compound & symmetry & system & functional & calculated band-gap energy [eV] \\
\hline
Al₂CaTe₄ & I422 & (110) biaxial strain, ε = +1% & DFT-HSE06 & 2.06 \\
Fe₄MnNi₂Pt₄Ru & P4mm & - & HSE12s & 0.00 \\
Pd₈Pt₄ScZr₃ & I4/mmm & - & DFT-r2SCAN & 0.00 \\
K₂MgS₄Sn & P4̄2m & - & r2SCAN0 & 3.34 \\
CoV₁₁ & Immm & -1.2% uniaxial deformation along [001] & HISS & 0.00 \\
MoNb₅Pt₄ & P4/mmm & - & vdW-DF3-opt2 & 0.00 \\
AgHfSi₂ & P4/nmm & in the HfCuSi₂ lattice & HISS & 0.00 \\
AlHf₂MgNi₄ & P3̄m1 & (101̄0) biaxial strain, ε = +1% & DFT-HSE06 & 0.00 \\
Br₂CrI & C2 & opposite spins on successive (001) layers & DFT-HSE06 & 2.37 \\
Br₇ClMo₂ & Cm & - & PBE0-1/3 & 1.70 \\
Pb2SnCdTe4 & R3m & R3m order with 30% unlike pairs & MS-B86bl & 0.17 \\
WRu2Pt & Amm2 & - & HSE03 & 0.00 \\
Cd₂Hg₃S₅ & R3m & - & SOGGA & 0.00 \\
CaZn2O3 & P3m1 & at 6 GPa & HSE06@PBE & 3.06 \\
antifluorite K2O & Fm-3m & - & sX-LDA & 2.69 \\
B₄GaP₄Sb & Imm2 & - & DFT (LDA) & 0.00 \\